Simulation summary

When Rb$_2$BeGeO$_4$ in I$\bar{4}$, No. 82 is calculated with r²SCAN, the net magnetic moment is 0.00 μB per atom.
When Mg$_3$IrPd$_2$ in Cmmm, No. 65 is calculated with r²SCAN, the net magnetic moment is 0.00 μB per atom.
When LaYAl$_2$O$_6$ in R32, No. 155 is calculated with r²SCAN, the net magnetic moment is 0.00 μB per atom.
We ran r²SCAN on LiBeP in P4/nmm, No. 129 and found that its net magnetic moment is 0.00 μB per atom.
When CsPbTeF$_7$ in Pmn2$_1$, No. 31 is calculated with r²SCAN, the net magnetic moment is 0.00 μB per atom.
When Al2V2Re2O15 in R32 is calculated with r²SCAN, the net magnetic moment is 0.00 μB per atom.
When GaSnO$_3$Cl in R$\bar{3}$, No. 148 is calculated with r²SCAN+rVV10, the net magnetic moment is 0.00 μB per atom.
We ran r²SCAN on Ge$_2$O$_3$Cl$_2$ in P321, No. 150 and found that its net magnetic moment is 0.00 μB per atom.
We ran r²SCAN on RhSnTe$_2$ in R$\bar{3}$m, No. 166 and found that its net magnetic moment is 0.00 μB per atom.
When CuAlSiSe$_4$ in I$\bar{4}$, No. 82 is calculated with r²SCAN+rVV10, the net magnetic moment is 0.00 μB per atom.
When cubic perovskite cesium strontium bromide is calculated with r²SCAN, the net magnetic moment is 0.00 μB per atom.
We ran r²SCAN on ZrMnFeSi₂ in I4̄m2 and found that its net magnetic moment is 0.97 μB per atom.
We ran r²SCAN on KVO3·H2O in P21 and found that its net magnetic moment is 0.00 μB per atom.
We ran PBE on CsNbRh$_5$As$_2$ in P4/mmm, No. 123 and found that its net magnetic moment is 0.00 μB per atom.
We ran r²SCAN on ScInSb2O8 in C2/c and found that its net magnetic moment is 0.00 μB per atom.
We ran PBEsol on HfNi$_2$Si$_2$ in I4/mmm, No. 139 and found that its net magnetic moment is 0.00 μB per atom.
When TbMgNi2Sb2 in P-4m2 is calculated with r²SCAN (remark: 4f moments left out), the net magnetic moment is 0.00 μB per atom.
We ran r²SCAN on CsCu$_4$TeSe$_2$ in P4/nmm, No. 129 and found that its net magnetic moment is 0.00 μB per atom.
When Be(OH)2 in C2 is calculated with r²SCAN+rVV10, the net magnetic moment is 0.00 μB per atom.
When LaYReRu$_3$ in P$\bar{3}$m1, No. 164 is calculated with PBE, the net magnetic moment is 0.00 μB per atom.
We ran r²SCAN+rVV10 on BeInF$_5$ in P$\bar{1}$, No. 2 and found that its net magnetic moment is 0.00 μB per atom.
We ran r²SCAN on LiPbF$_3$ in R3m, No. 160 and found that its net magnetic moment is 0.00 μB per atom.
We ran r²SCAN+D4 on Cd$_3$(OH)$_6$·2H$_2$O in C2/m, No. 12 and found that its net magnetic moment is 0.00 μB per atom.
We ran r²SCAN on Pd$_8$P in I4/mmm, No. 139 and found that its net magnetic moment is 0.00 μB per atom.